We ran r²SCAN on Sn on Si's site next to interstitial N in diamond cubic Si (Fd-3m) (charge -1) (remark: such values missed their lab check; one k-point can split like atoms by about 0.3 eV; the frozen core may make Si's shifts 10 to 20% too large) and found that its Si 2p EB(defective) − EB(pristine) in the initial-state picture for an atom 4.1 Å from the defect centre is -0.13 eV, its Si 2p EB(defective) − EB(pristine) in the initial-state picture for an atom 4.5 Å from the defect centre is -0.26 eV, its ΔEB(Si 2p) relative to the perfect crystal (initial state, mean of 2 atoms 4.8 Å from the defect centre) is -0.39 eV, its Si 2p EB(defective) − EB(pristine) in the initial-state picture for an atom 5.1 Å from the defect centre is -0.08 eV, its ΔEB(Si 2p) relative to the perfect crystal (initial state, mean of 2 atoms 5.3 Å from the defect centre) is -0.35 eV and its Si 2p EB(defective) − EB(pristine) in the initial-state picture for an atom 7.3 Å from the defect centre is -0.39 eV.